Calculated properties

According to r2SCAN on r2SCAN+rVV10 geometries, a surface Co atom (bonded to 9 Co, and to 2 C of the adsorbate; 0.1 Å above the adsorbate-free surface's top heavy atom) beside intact adsorbed hexafluorobutadiene on bare Co(0001) (coverage 1.19 per nm²) has a Bader effective charge of cobalt in the ground state of 0.02 e, a Bader charge of Co with the core hole (hole charge included) of -0.04 e, a Co local magnetic moment (spin part, ground state) of 1.12 μB and a Co local spin moment in the core-ionized state of 0.19 μB.